First-principles data

compound	space group	system	theory	remark	result
Sr6TaO8	Fm-3m	-2% biaxial strain in the (001) plane	HSE06 hybrid DFT	-	density of states within about 0.4 eV of the Fermi level 0.254 states/eV per atom
SnNBr	R-3m	-	r2SCAN+D3(BJ)	-	density 6.250 g/cm³; mean distance to the nearest neighbour 2.392 Å; lattice constant a 3.583 Å; lattice constant c 30.49 Å; mean distance from the Sn site to its 4 nearest neighbours 2.180 Å
TaNbPd4	Cmmm	-	BEEF-vdW	-	theoretical band gap 0.0 eV
CaEuFe4Si4	Cmmm	under biaxial strain of -3% in the (010) plane, other dimensions fixed	HSE06 hybrid DFT	doubtful	energy relative to the unstrained cell 19.14 meV/atom; mean in-plane stress, positive in tension -6.308 GPa
Mn3Co4Al	Cmmm	+2.25% biaxial strain in the (001) plane	DFT (PBEsol)	-	lattice constant a 5.731 Å; lattice constant b 11.46 Å; lattice constant c 2.768 Å; density 7.813 g/cm³; mean distance to the nearest neighbour 2.443 Å; shortest distance from Mn to its first shell of neighbours 2.434 Å
Sc3RhCu2Al3	P-62m	-	vdW-DF	-	density of states within about 0.2 eV of the Fermi level 0.851 states/eV per atom
Mn2N	P-31m	uud state	r2SCAN meta-GGA	doubtful	energy relative to the parallel start -138.5 meV per Mn atom
Cu12Si5	R32	-	DFT (PBEsol)	-	volume 12 Å³/atom
Ti5Mo4Co	P4/mmm	-	EAM (force field)	-	volume 16 Å³/atom
Hf2TaGe6	C222	-	DFT (PBEsol)	-	density of states within about 0.2 eV of the Fermi level 0.284 states/eV per atom
PdCuAsO	P4/nmm	-	DFT-LDA	doubtful: it includes the strain energy of another functional's geometry	energy of formation -0.3 eV/atom
NaTaI6	C2/m	under biaxial strain of +2% in the (010) plane	r2SCAN+D3(BJ)	-	theoretical band gap 1.2 eV
YPd2Zn	P63/mmc	-	PET-OMAD-S (machine-learned potential)	-	lowest optical phonon at the zone centre (negative if imaginary) 66.05 cm⁻¹
Zr2CoRuSi2	C2/m	-	DFT (PBEsol)	-	lowest optical phonon at the zone centre (negative if imaginary) 152.4 cm⁻¹
C8H20Cu2I2N4S4	P-1	at a pressure of 2 GPa	r2SCAN+D3(BJ)	-	theoretical smallest direct gap 2.171 eV
InBiSe2	R3m	R3m configuration, 40% heteroatomic pairs	HISS+SOC	-	theoretical band gap 0.2 eV